At the r²SCAN+rVV10 level, Rh_6/SiO2(101) (α-cristobalite, 2.4 OSiMe3 nm⁻², 2.4 OH nm⁻²) (lowest-energy structure lying parallel to the surface) (remark: may include a change of the surface itself; an atom lies within the surface; the flat form isn't level) shows a shortest distance to a surface H atom of 1.66 Å, a Bader charge transfer from the cluster to the support (positive when the cluster loses electrons) of 0.28 e, a μ_spin(cluster), Hirshfeld of 0.1 μB and an adhesion energy from a single-point free-cluster reference at the supported geometry (positive if bound) of 3.10 eV.